Computed values

tetragonal ZrTi3Zn4 (#99) | r2SCAN+rVV10 (remark: doubtful: it includes the strain energy of another functional's geometry) | energy of formation: -0.17 eV per atom
cubic Ba2ZrMnO6 (#225) | MS-B86bl (remark: not the ground state) | energy of formation: -2.73 eV per atom
tetragonal V2AuCu (#123) | DFT-LDA | energy of formation: 0.09 eV per atom
rhombohedral CdHfO3 (#148) | r2SCAN+rVV10 | energy of formation: -2.80 eV per atom